{"formula": "rutile titanium(IV) oxide", "sg": "P42/mnm", "case": "Zn(Ti) defect", "xc": "r2SCAN with HSE06 band edges", "maximum stable charge state [e]": 1, "lowest thermodynamically stable charge state [e]": -2}
{"formula": "zinc-blende BP", "sg": "F-43m", "case": "Pt on B's site", "xc": "r2SCAN", "Bader charge on Pt for defect charge state q = +2 [e]": -0.46, "Bader charge on Pt for defect charge state q = +1 [e]": -0.49, "Bader charge on Pt for defect charge state q = 0 [e]": -0.57, "Bader charge on Pt for defect charge state q = -1 [e]": -0.70}
{"formula": "α-quartz SiO2", "sg": "P3221", "case": "Ge on Si's site next to Sn on Si's site, net spin 0 μB at charge 0 and 1 μB at charge -1", "xc": "HSE06 + one-dimensional multiphonon theory", "remark": "the same atoms are lower as another defect; one vibration describes it poorly; near or past the s-wave limit, so it only shows fast capture; such values missed their lab check badly, and real capture can be far faster", "direct multiphonon electron capture cross-section at 300 K, charge state 0 [cm²]": 3.3e-13, "direct multiphonon electron capture cross-section at 150 K, charge state 0 [cm²]": 4e-13, "direct multiphonon electron capture cross-section at 450 K, charge state 0 [cm²]": 2.9e-13, "electron capture coefficient Cn at 300 K by direct multiphonon capture, initial charge state 0 [cm³/s]": 5.5e-06, "thermal activation energy of σn near 300 K, electron capture at q = 0 [eV]": -0.01}
{"formula": "substitutional Mg replacing one Si atom at a depth of 5.4 Å beneath the Si-terminated C49-TiSi2(021) surface", "case": "a < c < b setting", "xc": "BEEF-vdW on rescaled rev-vdW-DF2 geometries", "remark": "the same calculation in rev-vdW-DF2 missed its lab check on pure metals; the real surface would probably be partly covered by its own adatoms", "reaction energy ΔE for host + Mg(s) → Mg-substituted host + Si(s) [eV]": 1.30}